Mn₃LiO₂F₃ in C2 by r2SCAN+U => calculated smallest direct gap 1.66 eV